Calculated properties

Task: estimate the r2SCAN shifted to the HSE06 gap + SOC result for Bi2 O21 S6 [P1̄, triclinic].
Answer: long-wavelength refractive index 1.78, electronic contribution to the dielectric constant 3.16, refractive index n (λ = 589 nm) 1.81, birefringence in the long-wavelength limit 0.034, birefringence (λ = 589 nm) 0.037 and νd 38

Q: What does r2SCAN+rVV10 give for Au2 Ba1 Bi2 [I4/mmm, tetragonal]?
A: The number of electrons in occupied 5p states per Ba atom is 6.0, the centroid of the occupied Ba 5p PDOS (EF = 0) is -13.81 eV, the number of electrons in occupied 5d states per Au atom is 9.7, the centroid of the occupied Au 5d PDOS (EF = 0) is -4.36 eV, the number of electrons in occupied 6s states per Bi atom is 1.9 and the centroid of the occupied Bi 6s PDOS (EF = 0) is -10.93 eV.